Calculations on the etch step (*Ge)2(*GeH)GeI + I(g) → (*Ge)2GeI2 + *GeH• (I• breaking the Ge-Ge dimer bond) on mono-H-terminated Ge(100)-(2×1) (one H bonded to each dimer atom) (surface area of 1.28 nm² per cell) with r²SCAN+rVV10 (remark: not checked against measurements; the radical is already chemically bound; without the halogen atom's spin-orbit coupling) yield a pre-reaction adsorption energy, negative for a bound state of -0.84 eV.
Calculations on the reaction O-Cu(acac)* + H2O → O-Cu(OH)* + Hacac (co-reactant's ligand exchange; following O-H* + Cu(acac)2 → O-Cu(acac)* + Hacac; the grafted Cu is bonded to one O of the surface) on hydroxylated α-cristobalite SiO₂(101) with 4.9 single silanols per nm² (A = 1.63 nm² per surface cell) with r²SCAN+rVV10 (remark: not checked against measurements) yield an adsorption energy prior to reaction, negative for binding of -0.98 eV, a reaction energy after desorption of the gaseous product, relative to the separated reactants of 1.01 eV, a product-complex energy relative to the separated reactants (products adsorbed, not yet desorbed) of 0.19 eV and an E_des of the gaseous product of 0.82 eV.
Calculations on the etch step ClF3(g) → ClF (near the surface, with no covalent bond to it) + F (held as an anion, near the surface but with no covalent bond to it) + F (on the site's own Si), with the surface's Si-Si parted (the first reaction of ClF3 near the Si-Si dimer bond of (*Si)2(*SiCl)SiCl) on (2×1)-reconstructed Si(100) surface with each dimer atom capped by a single Cl (simulation cell of 1.18 nm²) with r²SCAN+rVV10 (remark: not checked against measurements) yield a pre-reaction adsorption energy (negative = favorable) of -0.29 eV.